Compound; Symmetry; Functional; Remark; Mixing energy relative to Ta and Ag in the Im3̄m structure [meV per atom]
TaAg₃; P4/mmm, #123; DFT-PBEsol; doubtful: the cell and its end members may not have kept one structure; 331.7